Task: estimate the DFT-r2SCAN result for rhombohedral perovskite AlBiO$_{3}$ (uniaxial strain ∥ [11-20]: +2.4%, transverse dimensions constant).
Answer: theoretical bandgap 3.30 eV

Q: What does r²SCAN+D3(BJ) give for AuSbS2 (space group Pnma)?
A: The theoretical bandgap is 0.94 eV.

Q: What does PBE0 give for BaSrTi2O6 (space group P4/mmm)?
A: The theoretical bandgap is 3.93 eV.
When Ba0.5Sr0.5TiO3 (alloy, Pm-3m) is measured, the optical gap is 3.96 eV (film).

Q: What does DFT-PBEsol give for TiTa5Ge3 (space group R3) (+1.6% biaxial strain in the (0001) plane)?
A: The theoretical bandgap is 0.00 eV.

Q: What does DFT-HSE06 give for Cu2GeSe3 (space group Cmc21) (-1.5% biaxial strain in the (010) plane, other dimensions held)?
A: The theoretical bandgap is 1.04 eV.
In the lab, unstrained Cu2GeSe3 (Imm2) shows a band gap of 0.8 eV (thermal gap).

Task: estimate the LMBJ result for beta-Bi$_{2}$O$_{3}$.
Answer: theoretical bandgap 2.71 eV
When it is measured, the band gap is 2.58 eV (β, tetragonal).

Q: What does DFT-HSE06 give for Nb$_{2}$La$_{2}$O$_{7}$ (space group C2/m, no. 12) (remark: doubtful: a missing or small moment may come from starting with too little spin, or none)?
A: The theoretical bandgap is 0.42 eV.

Task: estimate the GW (G0W0@r²SCAN) result for Ag$_{4}$Ge$_{2}$S$_{4}$TeSe (space group Cm, no. 8) (+2% (001) biaxial strain).
Answer: theoretical bandgap 1.29 eV

Task: estimate the PBEsol+DMFT result for Nb9Ir (space group C2/m).
Answer: theoretical bandgap 0.00 eV

Q: What does DFT-r2SCAN give for Al$_{8}$Ni$_{4}$PtCo (space group P2/m, no. 10)?
A: The theoretical bandgap is 0.00 eV.

Q: What does DFT-r2SCAN give for Al$_{2}$Mn$_{2}$Y (space group I4/mmm, no. 139) (remark: not the ground state)?
A: The theoretical bandgap is 0.00 eV.

Q: What does DFT-PBEsol give for ReSTe (space group F-43m) (-3% uniaxial strain along [110])?
A: The theoretical bandgap is 0.00 eV.